Simulation summary

gallium phosphide, atomically thin sheet / HSEsol / work function 5.96 eV
NbSSe, atomically thin sheet, in-plane ε$_{xx}$ = ε$_{yy}$ = -1% / DFT (r2SCAN) (remark: doubtful) / work function 5.73 eV
TiSSe, sheet, +3% uniaxial strain in its plane, at right angles to a shortest lattice vector / DFT (PBEsol) / work function 5.48 eV
TiSnS2Se2, sheet / DFT (r2SCAN) / work function 6.18 eV
TaMoS$_{2}$Se$_{2}$, atomically thin sheet / PW91 (remark: doubtful) / work function 5.68 eV
VTe2, sheet / DFT (r2SCAN) (remark: doubtful) / work function 5.00 eV
titanium tribromide, atomically thin sheet / DFT (PBE) / work function 4.84 eV
ReSSe, atomically thin sheet / DFT (r2SCAN) (remark: doubtful) / work function 4.42 eV
TaVS$_{2}$Se$_{2}$, atomically thin sheet, keeping the TaNbS$_{2}$Se$_{2}$ lattice / DFT (PBE) / work function 5.17 eV
vanadium(III) oxychloride, atomically thin sheet, in-plane ε$_{xx}$ = ε$_{yy}$ = +1% / DFT (PBEsol) / work function 5.28 eV
NiCoSeTe, atomically thin sheet / revPBE (remark: doubtful) / work function 4.24 eV
BiNbSe$_{4}$, atomically thin sheet, -0.75% in-plane uniaxial strain perpendicular to the shortest lattice vector / DFT (PBE) / work function 5.73 eV
WPtS$_{2}$Se$_{2}$, atomically thin sheet / DFT (r2SCAN) / work function 5.22 eV
zirconium monochloride, atomically thin sheet, in-plane ε$_{xx}$ = ε$_{yy}$ = +0.8% / DFT (PBE) / work function 3.80 eV
titanium diselenide, atomically thin sheet, in-plane ε$_{xx}$ = ε$_{yy}$ = +1.5% / vdW-DF-cx / work function 5.50 eV
HfPtSeSTe$_{2}$, atomically thin sheet / WC / work function 4.57 eV
HfMoZr$_{2}$Te$_{8}$, atomically thin sheet / AM05 / work function 4.61 eV
SnSeTe, atomically thin sheet, keeping the MoSeTe lattice / DFT (PBEsol) (remark: doubtful) / work function 5.38 eV
GeSb$_{2}$Se$_{4}$, atomically thin sheet, in-plane ε$_{xx}$ = ε$_{yy}$ = +1.2% / DFT (LDA) (remark: doubtful) / work function 5.26 eV
VSeTe, atomically thin sheet, keeping the MoSeTe lattice / DFT (PBEsol) (remark: doubtful) / work function 4.86 eV
ZrPbPBr, sheet / DFT (PBEsol) / work function 4.25 eV
iron(II) chromate, atomically thin sheet, -3% in-plane uniaxial strain perpendicular to the shortest lattice vector / DFT (PBEsol) / work function 7.04 eV
WPt$_{2}$Se$_{6}$, atomically thin sheet, keeping the WPt$_{2}$S$_{6}$ lattice / DFT (PBE) / work function 4.38 eV
PdTaNbS6, sheet, +2% biaxial strain in its plane / optB86b-vdW / work function 5.70 eV